First-principles data

r2SCAN+rVV10 gives KLaUS<sub>4</sub> (space group Imma) an unsigned quadrupole coupling constant (QCC) of La of 60.7 MHz and a highest La NQR frequency of 12.9 MHz.

r²SCAN gives TiVW (space group P-1) an unsigned quadrupole coupling constant (QCC) of V of 0.377 MHz, a highest V NQR frequency of 0.078 MHz, an EFG V<sub>zz</sub> (W) of 13.5 ×10²¹ V/m² and an EFG asymmetry parameter η at the W site of 0.86.

r2SCAN+rVV10 gives Cs<sub>2</sub>BaHgBr<sub>6</sub> (space group P2<sub>1</sub>/c) an unsigned quadrupole coupling constant (QCC) of Ba of 9.13 MHz and a highest Ba NQR frequency of 5.01 MHz.

r²SCAN gives NbPd<sub>8</sub>Zn<sub>2</sub> (space group C2/m) an unsigned quadrupole coupling constant (QCC) of Zn of 5.60 MHz and a highest Zn NQR frequency of 1.66 MHz.

r2SCAN+rVV10 gives Rb2HfBr2Cl4 (space group I4/mmm) an unsigned quadrupole coupling constant (QCC) of Hf of 843 MHz, a highest Hf NQR frequency of 181 MHz, an EFG V<sub>zz</sub> (Br) of 11.9 ×10²¹ V/m², an EFG asymmetry parameter η at the Br site of 0.00, an unsigned quadrupole coupling constant (QCC) of Br of 88.7 MHz and a highest Br NQR frequency of 44.4 MHz.

r²SCAN predicts that Ti<sub>4</sub>Ir<sub>3</sub>Cu (space group Fmmm) has an unsigned quadrupole coupling constant (QCC) of Cu of 19.9 MHz and a highest Cu NQR frequency of 10.1 MHz.

r2SCAN+U+rVV10 predicts that CsMn<sub>2</sub>GeI<sub>8</sub> (space group C2/m) has an unsigned quadrupole coupling constant (QCC) of Mn of 23.9 MHz, a highest Mn NQR frequency of 6.79 MHz, an EFG V<sub>zz</sub> (Ge) of -1.35 ×10²¹ V/m², an EFG asymmetry parameter η at the Ge site of 0.09, an unsigned quadrupole coupling constant (QCC) of Ge of 6.39 MHz and a highest Ge NQR frequency of 1.06 MHz.

r²SCAN gives La5Cu2Sb (space group I4/mcm) an unsigned quadrupole coupling constant (QCC) of Sb of 115 MHz and a highest Sb NQR frequency of 34.5 MHz.